Computed values

Compound & Symmetry & Theory & Mean atomic volume [Å^3/atom] \\
\hline
ordered Al0.75In0.25N & Pmmm & r²SCAN & 9.5 \\